Calculated properties

| crystal | symmetry | system | theory | remark | result |
|---|---|---|---|---|---|
| tetragonal BaSrCuO2Te | P4mm | 1 + 1 superlattice | WC | - | density of states within about 0.4 eV of the Fermi level 0.294 states/eV per atom |
| stannic sulfide | - | 2D sheet, two layers, turned 180°, S over S | LDA | - | binding energy of the two layers 0.062 J/m² |
| tetragonal CoNiSi4 | P4/mmm | - | PET-OMat-S (machine-learned potential) | - | formation energy -0.43 eV/atom |
| NaLiTaNbO6 | R3 | 1 + 1 superlattice | SevenNet-0 (machine-learned potential) | - | formation energy -2.58 eV/atom |
| tetragonal Ta2Nb2CN2 | I-4m2 | 1 + 1 superlattice | PBE | doubtful: it includes the strain energy of another functional's geometry | formation energy -0.84 eV/atom |
| NbOS | - | sheet, two layers, parallel, O over a hollow | PBE | doubtful | work function 6.02 eV |
| orthorhombic Li2VSeS | Cmm2 | 2 + 2 superlattice | SevenNet-l3i5 (machine-learned potential) | - | bulk modulus 40 GPa |
| NbSeTe | - | 2D sheet, two layers, parallel, Se over a hollow | LDA | - | computed band gap 0.00 eV |